r2SCAN gives Er on Zr's site in HfZrO4 (space group Cmmm) a nearest-neighbour distance dNN of Er (neighbour: O), charge 0 of 2.16 Å and an erbium displacement from the lattice site in the 0 charge state of 0.11 Å.
DD-RSH-CAM predicts that an Er atom occupying an In lattice site in ZnInGaO4 (indium gallium zinc oxide) (space group R3m) has a nearest-neighbour distance dNN of Er (neighbour: O), charge +2 of 2.14 Å, an erbium displacement from the lattice site in the +2 charge state of 0.38 Å, a nearest-neighbour distance dNN of Er (neighbour: O), charge +1 of 2.25 Å, an erbium displacement from the lattice site in the +1 charge state of 0.13 Å, a nearest-neighbour distance dNN of Er (neighbour: O), charge 0 of 2.25 Å and an erbium displacement from the lattice site in the 0 charge state of 0.15 Å.